DFT results

Compound; System; Functional; Remark; Mg 2p3/2 binding energy (referenced to the vacuum level of the adsorbate-free surface, calibrated to one measured line) [eV]
pristine MgO(100); "surface Mg atom (bonded to 5 O, and to N of the adsorbate; 0.1 Å above the adsorbate-free surface's top heavy atom) beside intact adsorbed SiMe3(NMe2), coverage 0.71 per nm²"; PBEsol ΔSCF on r²SCAN+rVV10 geometries; "its lab check passed, but had no case like this; its calibration, in a metal, may not carry over"; 53.50